When MnRu3Ga2 [P-3m1] is calculated with r2SCAN+SOC, the N(E) within ~0.2 eV of EF is 0.618 states/eV per atom, the largest on-site spin moment is 3.232 μ_B and the largest orbital moment magnitude on any atom is 0.023 μ_B.

When AuSn2 [Pnnm] (+4.5% biaxial strain in the (010) plane, other dimensions held) is calculated with HSE06, the N(E) within ~0.2 eV of EF is 0.329 states/eV per atom, the E_strained − E_unstrained is 40.08 meV atom⁻¹ and the mean in-plane normal stress in the tension-positive convention is 4.918 GPa.

When ScCuRhSi2 [I-4m2] is calculated with HSE06, the N(E) within ~0.2 eV of EF is 0.491 states/eV per atom.

When YRh2Sn [I4/mmm] (+1.5% shear strain between [110] and [001]) is calculated with LDA, the N(E) within ~0.2 eV of EF is 0.435 states/eV per atom and the Fermi velocity averaged over the Fermi surface is 4.990 10⁵ m/s.

When MgScTiCSn [Pmmm] (+0.75% uniaxial strain along [010]) is calculated with PBEsol, the N(E) within ~0.2 eV of EF is 0.590 states/eV per atom, the E_strained − E_unstrained is 0.554 meV atom⁻¹ and the uniaxial stress σ (positive in tension) is 1.347 GPa.

When A15 V3Ir (+3.6% biaxial strain in the (111) plane) is calculated with HSE06, the N(E) within ~0.2 eV of EF is 0.392 states/eV per atom, the E_strained − E_unstrained is 46.23 meV atom⁻¹ and the mean in-plane normal stress in the tension-positive convention is 14.51 GPa.

When Mg2LuAg [F-43m] (on the lattice of Mg2LaAg) is calculated with LDA, the N(E) within ~0.2 eV of EF is 0.742 states/eV per atom and the Fermi velocity averaged over the Fermi surface is 5.257 10⁵ m/s.

When D03 Mg3Y [Fm-3m] is calculated with optB88-vdW, the N(E) within ~0.2 eV of EF is 0.471 states/eV per atom and the Fermi velocity averaged over the Fermi surface is 6.167 10⁵ m/s.

We ran r2SCAN+SOC on Sc2Te [I4/mmm] (-3% biaxial strain in the (001) plane) and found that its N(E) within ~0.2 eV of EF is 0.793 states/eV per atom, its E_strained − E_unstrained is 19.21 meV atom⁻¹ and its mean in-plane normal stress in the tension-positive convention is -4.766 GPa.

We ran PBEsol on Ti6BAs2 [P-62m] (on the lattice of Ti6BP2) and found that its N(E) within ~0.2 eV of EF is 0.360 states/eV per atom.

When MgPtPd2 [P4/mmm] (+1% biaxial strain in the (001) plane) is calculated with HSE12s, the N(E) within ~0.2 eV of EF is 0.564 states/eV per atom, the Fermi velocity averaged over the Fermi surface is 5.592 10⁵ m/s, the E_strained − E_unstrained is 0.918 meV atom⁻¹ and the mean in-plane normal stress in the tension-positive convention is 0.854 GPa.

We ran HSE06 on Ba2GaSi [Amm2] and found that its N(E) within ~0.2 eV of EF is 0.476 states/eV per atom and its Fermi velocity averaged over the Fermi surface is 3.958 10⁵ m/s.

When ordered Pt3Si0.5Ge1.5 [C2/m] (-0.8% uniaxial strain along [100]) is calculated with r2SCAN, the N(E) within ~0.2 eV of EF is 0.358 states/eV per atom, the E_strained − E_unstrained is 0.419 meV atom⁻¹ and the uniaxial stress σ (positive in tension) is -1.137 GPa.

We ran optB88-vdW on Ir2NiAu2 [R-3m] and found that its N(E) within ~0.2 eV of EF is 1.048 states/eV per atom, its near-EF spin polarization is -9.14 % and its largest on-site spin moment is 0.134 μ_B.

We ran r2SCAN on PdCl4 [I4_1md] and found that its N(E) within ~0.2 eV of EF is 0.674 states/eV per atom.

We ran r2SCAN+rVV10 on Ru2Si [I4/mmm] (on the lattice of Pt2Si) and found that its N(E) within ~0.2 eV of EF is 1.173 states/eV per atom and its Fermi velocity averaged over the Fermi surface is 4.726 10⁵ m/s.